PBE run on delta-WN (remark: doubtful: it includes the strain energy of another functional's geometry) finished: ΔH_f = -0.09 eV per atom [measured: formation enthalpy -24.5 kJ/mol (δ, WC-type, 298 K)]
SevenNet-0 (machine-learned potential) run on HgPb2F6 (I4/mmm, tetragonal) finished: ΔH_f = -1.94 eV per atom